Q: What does HSE06+SOC give for In4SeS3 (Pmn21)?
A: The undoped carriers of each sign (900 K) is 1.5e+16 per cm³.

Q: What does r2SCAN+rVV10 give for SnHgK$_2$Se$_4$ (No. 121) (at 300 K)?
A: The median speed (heat carriers along the best direction) is 1.4 km/s and the median lifetime (heat carriers along the best direction) is 4.3 ps.